DFT results

At the GGA-PBEsol level, Sc substituting for Nb in Nb2Zn3Ga (R-3m) (1 in 8) shows an average DOS within approximately ±0.4 eV of the Fermi level of 0.501 states/eV per atom. According to GGA-PBEsol, the (001) surface of Ta5W6Mo (Immm) (20.3 Å film) has a vacuum work function of 4.82 eV.